Simulation summary

## W(110) surface carrying 10.6 adsorbed chlorine atoms per nm², with no termination before adsorption, surface area of 0.85 nm² per cell
r2SCAN+rVV10 results
remark: from a provisional projection
mean ICOHP of the intact back bonds to W before the modification (surface W bonded to 2 Cl of the added atoms): -2.60 eV
mean ICOHP of the intact back bonds to W after the modification (surface W bonded to 2 Cl of the added atoms): -2.38 eV